Simulation summary

| compound | space group | functional | result |
|---|---|---|---|
| SrRuSn₃ | No. 107 | TM | calculated band-gap energy 0.00 eV |
| Be₃ZnTe₃S | No. 160 | DFT-HSE06 | excess enthalpy over a mechanical mixture of P4̄3m Be₃ZnTe₄ and P4̄3m Be₃ZnS₄ 63.13 meV atom⁻¹ |
| Rh₈Pd | No. 139 | rVV10 | DOS within ~0.2 eV of EF 1.487 states/eV per atom |
| Ir4Sb3AsS4 | R3 | DFT-HSE06 | density 10.40 g/cm^3; average nearest-neighbour interatomic distance 2.422 Å; cell length a 8.412 Å; c-axis length 10.45 Å; average distance from Sb to its 4 nearest neighbors 2.541 Å; average distance from As to its 4 nearest neighbors 2.459 Å |